Simulation summary

transition-state theory on r2SCAN-D4//PBE0-D3(BJ) run on gas-phase reaction Si(NMe2)3(NiPr2) → Si(NHiPr)(NMe2)3 + propene (remark: not checked against measurements) finished: log10 of the high-pressure-limit rate constant in s⁻¹ at 200 °C = -18.2, log10 of the high-pressure-limit rate constant in s⁻¹ at 300 °C = -12.8, log10 of the high-pressure-limit rate constant in s⁻¹ at 400 °C = -8.9